DFT results

ZrSiN₂O (Cc, no. 9) by PBE (remark: doubtful: it includes the strain energy of another functional's geometry) → formation energy -1.79 eV per atom
Nb2S5 (Pmmn) by SevenNet-0 (machine-learned potential) → formation energy -0.68 eV per atom
BaCaTi₂O₆ (Pmm2, no. 25) by PBE → formation energy -3.07 eV per atom
PbSiGe2 (R3m) by PET-OMat-S (machine-learned potential) → formation energy 0.24 eV per atom
Ba₂SrZr₃O₉ (Amm2, no. 38) by PBE → formation energy -3.30 eV per atom
NbV2Si6 (C222) by PBE → formation energy -0.49 eV per atom
Co₂RuSi (Fm3̄m, no. 225) by PBEsol → formation energy -0.04 eV per atom
TaWMo₂Se₈ (Pmm2, no. 25) by optB88-vdW (remark: doubtful: it includes the strain energy of another functional's geometry) → formation energy -0.64 eV per atom